Simulation summary

| compound | symmetry | system | theory | result |
|---|---|---|---|---|
| InAlP2 | P3m1 | -1.5% biaxial strain in the (0001) plane | GGA-PBEsol | cell parameter a 3.937 Å; unit cell dimension c 6.635 Å; density 3.799 g/cc; mean nearest-neighbour distance 2.397 Å; shortest Al–neighbor distance in the first coordination shell 2.358 Å; distance from aluminum to the furthest atom in its first coordination sphere 2.392 Å |
| Ag2 Au1 In1 | No. 187 | - | GGA-PBEsol | single-crystal elastic constant C44 32.56 GPa; Drude ħω_p (rms average over x, y and z) 7.112 eV; free-carrier plasma energy in the ab plane 7.111 eV; Drude ħω_p (c-axis component) 7.113 eV; product of resistivity and electron mean free path, averaged over directions 11.28 10⁻¹⁶ Ω m²; product of resistivity and electron mean free path in the ab plane 10.77 10⁻¹⁶ Ω m² |
| Zn2HgSeTe2 | I-4m2 | - | PET-OMAD-S (machine-learned potential) | single-crystal elastic constant C44 28.80 GPa; Poisson's ratio νH in the Hill approximation 0.323; polycrystalline longitudinal sound velocity 3.415 km/s; vt (polycrystal) 1.746 km/s; ΘD (elastic) 191.6 K |
| Cu1 Rh1 | No. 59 | - | GGA-PBEsol | density of states within about 0.2 eV of the Fermi energy 1.317 states/eV per atom; avg. Fermi velocity vF 2.411 10⁵ m/s; Drude ħω_p (rms average over x, y and z) 5.076 eV; product of resistivity and electron mean free path, averaged over directions 6.544 10⁻¹⁶ Ω m² |
| cubic BAs | No. 216 | 8 GPa | PBEsol on HSE06 bands with spin–orbit coupling | 300 K electron mobility averaged over x, y and z 1440 cm² V⁻¹ s⁻¹; one-third of the trace of the hole mobility tensor at 300 K 2096 cm² V⁻¹ s⁻¹ |
| Si2 Ta1 Ti1 | No. 123 | - | RPBE | computed VBM–CBM gap 0.00 eV |
| C1 Nb1 Ta1 | No. 156 | - | LDA+SOC | density of states within about 0.2 eV of the Fermi energy 0.332 states/eV per atom; avg. Fermi velocity vF 2.995 10⁵ m/s |
| Ag1 Rh3 | No. 123 | - | GGA-PBE | E_f 0.13 eV/atom |